Computed values

- MgZnPdO₄ (space group Imma, No. 74): GW (G0W0 from r²SCAN) calculated band gap 2.49 eV
- La₄NiRh₂ (space group Fdd2, No. 43): r2SCAN electrons per atom (filled shells, La 5d) 2.1, band centre from the Fermi level (filled shells, La 5d) -2.06 eV, electrons per atom (filled shells, La 4f) 0.2, band centre from the Fermi level (filled shells, La 4f) -2.05 eV, electrons per atom (filled shells, Ni 3d) 8.9, band centre from the Fermi level (filled shells, Ni 3d) -1.98 eV
- Ba₆PSe₄ (space group Cmcm, No. 63): r²SCAN+rVV10 volume 37.3 Å³ per atom
- K₂RuBr₂Cl₄ (space group Fmmm, No. 69): r²SCAN+rVV10 electron density of states mass 7.2 m_e, effective density of conduction states at 300 K 4.9e+20 per cm³, distance to the next conduction band of its spin 0.00 eV, hole mass 2.4 m_e, hole density of states mass 3.7 m_e, effective density of valence states at 300 K 1.8e+20 per cm³
- Ca3In2Sn3 (space group Cmcm): r2SCAN mean Bader basin volume (Ca) 16.3 Å³, mean Bader basin volume (In) 31.4 Å³, mean Bader basin volume (Sn) 39.2 Å³
- TlLa5S8 (space group I-4): r2SCAN mean electron effective mass 1.20 electron masses
- Ni₄Mo₄O₁₇(O₂) (space group P1, No. 1): r²SCAN+U shifted to the HSE06 gap refractive index at 589 nm (nearly perpendicular to the ac plane) 1.96, refractive index at 589 nm (at 11° from c) 1.99, refractive index at 589 nm (at 19° from a) 2.11
- LaCo₃Zn₂ (space group P6/mmm, No. 191): r2SCAN plasma frequency 4.45 eV, rms Fermi velocity 5.49 ×10⁵ m/s, resistivity times mean free path 14.6 ×10⁻¹⁶ Ω m², lowest plasma frequency 3.61 eV, highest plasma frequency 5.77 eV, resistivity times mean free path along best axis 9.82 ×10⁻¹⁶ Ω m²
- CsSrCrCl₆ (space group P312, No. 149): r²SCAN+U+rVV10 effective density of valence states at 300 K 9.4e+20 per cm³, distance to the next valence band of its spin 0.00 eV, distance to the valence top of the other spin 0.19 eV
- wurtzite InBi: r²SCAN+rVV10 colour CIELAB (L*) 76, colour CIELAB (a*) 1, colour CIELAB (b*) -5, colour CIELAB (C*) 5
- BaSmCuO₂(BO₃) (space group P4bm, No. 100): r2SCAN volume 12.5 Å³ per atom
- SrPt₃Ge (space group I4mm, No. 107): r2SCAN electrons per atom (filled shells, Pt 5d) 9.1, band centre from the Fermi level (filled shells, Pt 5d) -3.40 eV, electrons per atom (filled shells, Ge 4s) 1.5, band centre from the Fermi level (filled shells, Ge 4s) -9.78 eV, electrons per atom (filled shells, Ge 4p) 2.9, band centre from the Fermi level (filled shells, Ge 4p) -4.43 eV